DFT (PBE) gives HfNiSi2 (space group Pmn21) a density of states within about 0.4 eV of the Fermi level of 0.308 states/eV per atom.
DFT (PBE) predicts that Zn_Cu in CuCr2S4 (space group I41/amd) (1/4 substitution) has a density of states within about 0.4 eV of the Fermi level of 0.351 states/eV per atom, a spin polarisation near the Fermi level of 85.03 %, a net spin moment of the cell of 21.05 μB and a largest spin moment on one atom of 2.760 μB.
DFT (r2SCAN) gives Ti3WSi8 (space group Pm) a density of states within about 0.4 eV of the Fermi level of 0.385 states/eV per atom.
SCAN predicts that neutral O_i in C15 MgCu2 (calculated in a cell of 24 atoms) has a density of states within about 0.4 eV of the Fermi level of 0.332 states/eV per atom.
DFT (PBE) gives neutral Sb_Ag in Mg2AgCuSb2 (space group R3m) (calculated in a cell of 24 atoms) a density of states within about 0.4 eV of the Fermi level of 0.260 states/eV per atom.
DFT (PBE) gives Cl_N (site 1 of 4) in Hf6ZrN7 (space group C2/m) (7.14% Cl doping) a density of states within about 0.4 eV of the Fermi level of 0.309 states/eV per atom.
DFT (PBEsol) gives Pt substituting for Fe in FeCo2 (space group P-3m1) (11.1% Pt) a density of states within about 0.4 eV of the Fermi level of 1.143 states/eV per atom, a spin polarisation near the Fermi level of -45.55 %, a net spin moment of the cell of 49.82 μB and a largest spin moment on one atom of 2.401 μB.
r2SCAN+rVV10 gives V substituting for Nb in HfNbS4 (space group P-3m1) (1 in 4) a density of states within about 0.4 eV of the Fermi level of 0.247 states/eV per atom, a spin polarisation near the Fermi level of 30.82 % and a largest spin moment on one atom of 1.847 μB.